{"formula": "CeCm₃N₄", "sg": "Cmmm", "xc": "r2SCAN", "volume [Å³ per atom]": 16.0}
{"formula": "Ba3Rh7In2", "sg": "R-3m", "xc": "r2SCAN", "volume [Å³ per atom]": 20.3}